Simulation summary

When a substitutional Ir dopant in diamond-cubic Ge (at the measured lattice, charge +1, atom: Ge with 1 Ir at 2.38 Å and 3 Ge at 2.48 Å, 2.4 Å from the defect) is calculated with r2SCAN, the ground-state partial charge on germanium from Bader analysis is 0.19 e and the shift in the QTAIM atomic charge of Ge from its value in the defect-free crystal is 0.19 e.